Computed values

rhombohedral LiScHf2O6 (space group R3) by DFT (r2SCAN) → computed band gap 5.21 eV
monoclinic BaC2 (space group C2/m) by DD-PBE0 → computed smallest direct gap 4.424 eV
tetragonal TiGeO4 (space group I-4), constrained to the SiGeO4 lattice by hybrid DFT (HSE06) (remark: doubtful: two programs disagree under PBEsol) → mean distance to the nearest neighbour 1.741 Å
orthorhombic La2BiTe (space group Pmmn) by DFT (PBEsol) → density of states within about 0.4 eV of the Fermi level 0.526 states/eV per atom, energy relative to the I41/amd order 3.945 meV/atom
tetragonal Ag2MgSiO4 (space group I-4) by hybrid DFT (HSE06) → volume 13.1 Å³ per atom
Pb7STe6 (space group C2/m), +1% biaxial strain in the (001) plane by DFT (r2SCAN) → lattice constant a 15.30 Å, lattice constant b 4.614 Å, lattice constant c 13.60 Å, density 7.828 g/cm³, mean distance to the nearest neighbour 3.168 Å, shortest distance from S to its first shell of neighbours 3.059 Å
cubic HfMnIrRh (space group F-43m) by WC → magnetic moment 1.19 μB per atom
tetragonal TaV2Mo3 (space group I4/mmm) by DFT (PBEsol) → formation energy -0.11 eV per atom
tetragonal Rb3OsS4 (space group I4/mmm) by hybrid DFT (HSE06) → magnetic moment 0.13 μB per atom
Sc2PSb (space group P63/mmc), on the lattice of Sc2PBi by PET-OMat-S (machine-learned potential) → elastic constant C44 53.50 GPa, Poisson's ratio (Hill average) 0.299, longitudinal speed of sound in a polycrystal 4.954 km/s, transverse speed of sound in a polycrystal 2.654 km/s, elastic Debye temperature 312.4 K
monoclinic SnWO5 (space group C2) by hybrid DFT (HSE06) → computed smallest direct gap 3.947 eV
hexagonal Y3NiIn5 (space group P-62m) by hybrid DFT (HSE06) → lowest optical phonon at the zone centre (negative if imaginary) 79.05 cm⁻¹
Ba2OTe (space group P4/nmm), -3% biaxial strain in the (001) plane by DFT (r2SCAN) → electron effective mass 0.37 electron masses
orthorhombic Ba2GeO4 (space group Ama2) by DFT-LDA (remark: doubtful: it includes the strain energy of another functional's geometry) → formation energy -2.78 eV per atom
orthorhombic MgHgTe2 (space group Amm2) by hybrid DFT (HSE06) → formation energy -0.65 eV per atom
rhombohedral Ga3B4N4P3 (space group R3m), at a pressure of 1.5 GPa by r²SCAN+rVV10 → lattice constant a 2.966 Å, lattice constant c 61.20 Å, density 4.287 g/cm³, mean distance to the nearest neighbour 1.807 Å, shortest distance from P to its first shell of neighbours 1.858 Å, longest distance from P to its first shell of neighbours 1.959 Å
monoclinic Ge2H12B2N2 (space group P21/c) by DFT-LDA → computed smallest direct gap 3.839 eV
cubic AlRuO3 (space group Pm-3m) by RPA@r²SCAN → formation energy -0.71 eV per atom
orthorhombic Ca2VO4 (space group Pbam), opposite spins on successive (010) layers by r²SCAN+rVV10 → magnetic moment 0.00 μB per atom
B1 ZrN by MN15-L → density of states within about 0.2 eV of the Fermi level 0.316 states/eV per atom, mean Fermi velocity 10.73 10⁵ m/s
tetragonal TaZnAl2 (space group I-4m2) by hybrid DFT (HSE06) → computed band gap 0.00 eV
tetragonal InAl4P2As3 (space group I-4m2) by DFT (r2SCAN) → elastic constant C13 57.79 GPa, elastic constant C33 115.2 GPa, elastic constant C44 54.78 GPa, Poisson's ratio (Hill average) 0.266, Vickers hardness (empirical estimate) 6.492 GPa, longitudinal speed of sound in a polycrystal 6.040 km/s
tetragonal Co4NiAl3 (space group P4mm), +3.38% shear deformation between [001] and [100] by DFT (r2SCAN) → density of states within about 0.2 eV of the Fermi level 0.466 states/eV per atom, spin polarisation near the Fermi level -25.93 %, largest spin moment on one atom 2.037 μB
monoclinic CBr3F3Ge (space group C2/m), at a pressure of 4 GPa by optB88-vdW → electron effective mass 1.42 electron masses